DFT results

| Formula | Case | Theory | Result |
|---|---|---|---|
| gaseous SnF4(C2H4) | - | PBE0-D3(BJ) | d(Sn-F), centre to ligand 1.896 Å; minimum Sn-C distance from the central atom to a ligand 2.848 Å; longest center-to-ligand Sn-C distance 2.852 Å; IAO net atomic charge on the central tin atom 2.17 e; Bader charge of the central Sn atom 2.68 e |
| gaseous SnF(NH2)2⁻ | singlet, anion of: diamidofluorotin | ωB97X-D3(BJ) | Sn–F interatomic distance 2.054 Å; distance between the central Sn atom and a coordinating N atom 2.114 Å; F–Sn–N valence angle 95 deg; bond angle ∠(N–Sn–N) 92 deg |
| gaseous SnFCl3⁻ | doublet, anion of: trichlorofluorotin | ωB97X-D3(BJ) | Sn–F interatomic distance 1.944 Å; distance between the central Sn atom and a coordinating Cl atom 2.469 Å; smallest angle subtended at tin by two bonded chlorine atoms 118 deg; θ_max(Cl–Sn–Cl) 120 deg; Cl–Sn–F valence angle 94 deg |
| gaseous SnFBr⁺ | doublet, cation of: bromofluorotin | ωB97X-D3(BJ) | Sn–F interatomic distance 1.875 Å; Sn–Br interatomic distance 2.415 Å; Br–Sn–F valence angle 117 deg |
| gaseous SnF4(CO) | name: carbonyltetrafluorotin | ωB97X-D3(BJ) | distance between the central Sn atom and a coordinating F atom 1.887 Å; Sn–C interatomic distance 2.688 Å; min ∠C-Sn-F 76 deg; maximum C-Sn-F angle 180 deg; smallest angle subtended at tin by two bonded fluorine atoms 104 deg; θ_max(F–Sn–F) 115 deg |
| gaseous SnF2 | name: tin difluoride | ωB97X-D3(BJ) | distance between the central Sn atom and a coordinating F atom 1.934 Å; bond angle ∠(F–Sn–F) 96 deg |
| gaseous SnF2⁻ | doublet, anion of: tin difluoride | ωB97X-D3(BJ) | distance between the central Sn atom and a coordinating F atom 2.020 Å; bond angle ∠(F–Sn–F) 95 deg |
| gaseous SnF3(OH)⁺ | doublet, cation of: trifluoro(hydroxo)tin | ωB97X-D3(BJ) | distance between the central Sn atom and a coordinating F atom 1.850 Å; Sn–O interatomic distance 2.201 Å; smallest angle subtended at tin by two bonded fluorine atoms 118 deg; θ_max(F–Sn–F) 120 deg; min ∠F-Sn-O 95 deg; maximum F-Sn-O angle 99 deg |
| gaseous SnF(OH)3⁺ | doublet, cation of: fluorotrihydroxotin | ωB97X-D3(BJ) | Sn–F interatomic distance 1.861 Å; shortest center-to-ligand Sn-O distance 1.885 Å; longest centre–ligand distance r_max(Sn–O) 1.997 Å; min ∠F-Sn-O 109 deg; maximum F-Sn-O angle 123 deg; smallest angle subtended at tin by two bonded oxygen atoms 69 deg |
| gaseous SnF2Br2⁺ | doublet, cation of: dibromodifluorotin | ωB97X-D3(BJ) | distance between the central Sn atom and a coordinating F atom 1.857 Å; distance between the central Sn atom and a coordinating Br atom 2.462 Å; bond angle ∠(Br–Sn–Br) 75 deg; Br–Sn–F valence angle 116 deg; bond angle ∠(F–Sn–F) 113 deg |
| gaseous SnF4(OMe2) | name: (dimethyl ether)tetrafluorotin | ωB97X-D3(BJ) | distance between the central Sn atom and a coordinating F atom 1.905 Å; Sn–O interatomic distance 2.234 Å; smallest angle subtended at tin by two bonded fluorine atoms 98 deg; θ_max(F–Sn–F) 120 deg; min ∠F-Sn-O 81 deg; maximum F-Sn-O angle 180 deg |
| gaseous SnF3Cl | - | PBE0-D3(BJ) | d(Sn-F), centre to ligand 1.884 Å; d(Sn-Cl), centre to ligand 2.264 Å; IAO net atomic charge on the central tin atom 2.00 e; Bader charge of the central Sn atom 2.56 e |
| gaseous SnF(OH)⁻ | doublet, anion of: fluoro(hydroxo)tin | ωB97X-D3(BJ) | Sn–F interatomic distance 2.040 Å; Sn–O interatomic distance 2.057 Å; F–Sn–O valence angle 90 deg |